Computed values

MACE-MPA-0 (machine-learned potential) predicts that tetragonal HgMg4O5 (I4/mmm, tetragonal) has a mean atomic volume of 11.1 A^3/atom.

MS2 predicts that orthorhombic Ta2MoO8 (Cmm2, orthorhombic) (+2.4% biaxial strain in the (100) plane) has a mean atomic volume of 14.3 A^3/atom.

SevenNet-l3i5 (machine-learned potential) predicts that trigonal Sn7C7Si2 (P3m1, trigonal) (remark: doubtful: it relaxed to a cell whose proportions differ from the given one's by over 8%) has a mean atomic volume of 17.7 A^3/atom.

PET-MAD-S 1.6 (machine-learned potential) gives cubic Pt7Pd (Fm-3m, cubic) (+2.25% biaxial strain in the (001) plane) a mean atomic volume of 15.4 A^3/atom.

PBEsol gives CrV2MoN4 (P-3m1) (P-3m1 order with 18% unlike pairs) a mean atomic volume of 8.6 A^3/atom.

PBEsol gives FeIr2Co (Pmmn) a mean atomic volume of 12.2 A^3/atom.

r²SCAN gives tetragonal MgInAlTe4 (I-4, tetragonal) a mean atomic volume of 34.3 A^3/atom.

PBEsol gives cubic Ba2UCoS6 (Fm-3m, cubic) a mean atomic volume of 21.8 A^3/atom.

r²SCAN gives tetragonal Pt2Cu3Al5 (P4/mmm, tetragonal) a mean atomic volume of 13.6 A^3/atom.

PET-OMat-S+D3(BJ) (machine-learned potential) gives Mg2SnBeSe4 (C2/m) a mean atomic volume of 20.3 A^3/atom.

PBEsol predicts that MnCu5As (P4/mmm) (at 10 GPa) has a mean atomic volume of 12.4 A^3/atom.

SevenNet-l3i5 (machine-learned potential) predicts that Ru6Ag6CuNi3 (Fmm2) has a mean atomic volume of 14.7 A^3/atom.